Calculated properties

α-magnesium orthosilicate (+0.75% [100] uniaxial strain) was studied in PBE, where its mean electron effective mass equals 0.40 m_e.
GeSi5N8 [I-4] ((001) plane strained biaxially by +0.8%) was studied in PBEsol, where its mean electron effective mass equals 0.62 m_e.
TiSiC2 [P3m1] (fixed ZrSiC2 cell) was studied in rev-vdW-DF2, where its mean electron effective mass equals 0.93 m_e.
InAlS3 [Cm] was studied in r2SCAN (remark: doubtful), where its mean electron effective mass equals 0.53 m_e.
Within PBEsol, Mg6TeS2Se3 [C2] is found to have a mean electron effective mass of 0.20 m_e.
SnMgO2 [P4mm] was studied in r²SCAN+rVV10, where its mean electron effective mass equals 0.50 m_e.
Within r2SCAN, ilmenite-type MgGeO3 [R-3] (at 2.5 GPa) is found to have a mean electron effective mass of 0.36 m_e.
A sheet of HfSSe was studied in PBEsol, where its mean electron effective mass equals 0.35 m_e.
A sheet of MoSe2 was studied in r2SCAN, where its mean electron effective mass equals 0.54 m_e.
Within LDA, Be2PI [P3m1] is found to have a mean electron effective mass of 0.70 m_e.
Within r2SCAN, boron phosphide [P-6m2] ((0001) plane strained biaxially by -1%) is found to have a mean electron effective mass of 0.32 m_e. Experiment gives unstrained BP (zincblende, F-43m) an electron mass of 0.67 m_e (300 K).
In2Ga3AsN4 [P1] was studied in PBEsol (remark: doubtful: the gap is so narrow that the bands may be inverted), where its mean electron effective mass equals 0.03 m_e.
Within optB88-vdW, strontium oxide [P4/nmm] is found to have a mean electron effective mass of 0.37 m_e. In experiments on SrO (Fm-3m), the electron mass is 0.77 m_e (polaron, Hall mobility).
Within RPBE, Pb4Ge2Se4TeS [Amm2] (fixed Pb4Sn2Se4TeS cell) is found to have a mean electron effective mass of 1.10 m_e.
lead sesquioxide [P21/c] (+3.6% [100] uniaxial strain, lateral dimensions fixed) was studied in PBE, where its mean electron effective mass equals 1.32 m_e.
Ba2SrTi3O9 [Cmmm] was studied in PBE, where its mean electron effective mass equals 0.58 m_e.
rutile zinc fluoride (+1.5% [001] uniaxial strain) was studied in r2SCAN, where its mean electron effective mass equals 0.45 m_e.
Within PBE, WTeMo2O12 [I4mm] (remark: doubtful) is found to have a mean electron effective mass of 0.54 m_e.
BST50 [P4/mmm] ((100) plane strained biaxially by +2.4%) was studied in PBE, where its mean electron effective mass equals 0.62 m_e.
Within LDA, ZrSiC2 [P3m1] (remark: doubtful) is found to have a mean electron effective mass of 0.51 m_e.
Within PBEsol, YGa5N6 [P-3m1] is found to have a mean electron effective mass of 0.25 m_e.
GaAlO3 [R3c] was studied in LAK, where its mean electron effective mass equals 0.34 m_e.
Within LAK, Li2NbBiO6 [R3] (+2% [0001] uniaxial strain, lateral dimensions fixed) is found to have a mean electron effective mass of 0.69 m_e.
An ultrathin sheet of MoSSe was studied in LDA (remark: doubtful), where its mean electron effective mass equals 0.68 m_e.
Tl2SnPbI6 [P4/mmm] was studied in PBE, where its mean electron effective mass equals 0.11 m_e.
Within PBE, YScIn2N4 [Pmm2] (+0.8% [100] uniaxial strain) is found to have a mean electron effective mass of 0.19 m_e.
In2GaAlO6 [R3] (-3% biaxial strain in the (0001) plane) was studied in PBEsol, where its mean electron effective mass equals 0.25 m_e.
MgZnTe2 [P-4m2] ((110) plane strained biaxially by +2.4%) was studied in SCAN, where its mean electron effective mass equals 0.14 m_e.
Within r²SCAN+rVV10, aragonite-type lead carbonate ((001) plane strained biaxially by -1%) is found to have a mean electron effective mass of 0.59 m_e.
Within PBE, HfZrGe2O8 [I-4] (+1% [110] uniaxial strain, lateral dimensions fixed) (remark: doubtful) is found to have a mean electron effective mass of 0.80 m_e.
Bi2VAsO8 [I-4] was studied in PBE, where its mean electron effective mass equals 2.31 m_e.
sodium oxide [Pn-3m] (fixed Ag2O cell) was studied in LDA, where its mean electron effective mass equals 0.22 m_e.